Calculated properties

DFT-HSE06 predicts that the F_O–Mg_Ti pair in anatase TiO₂ has a metastable (0/1-) thermodynamic transition level above the valence band edge of 0.87 eV and a metastable (0/1-) thermodynamic transition level below the conduction band edge of 2.78 eV.
DFT-r2SCAN predicts that the (011̄5) face of InF₃ in R3̄c (terminated by a half-occupied layer of In, with F beneath) has a surface energy of 0.64 J/m^2.
r²SCAN+U gives the (0001) face of NiPtO₃ in R3̄ (Ni-terminated, with 3 O beneath, from the bulk band edges) an ionization potential (IP) of 5.56 eV.
DFT-HSE06 predicts that migration of the Ag interstitial in Si (q = +1) has a 3D migration barrier of 0.41 eV.